Simulation summary

CrTi2N3 in I4/mmm by r2SCAN meta-GGA → modulus of elasticity in shear 191 GPa, Young's modulus 467 GPa
PoS in Cccm by r2SCAN+rVV10 → modulus of elasticity in shear 16 GPa, Young's modulus 42 GPa
Cs2Ru8Ir4Al7Ge3Si2 in I4/mmm by r2SCAN+rVV10 → modulus of elasticity in shear 51 GPa, Young's modulus 123 GPa
Y2Cu2O5 in Pna2_1 by r2SCAN+U+rVV10 → modulus of elasticity in shear 53 GPa, Young's modulus 141 GPa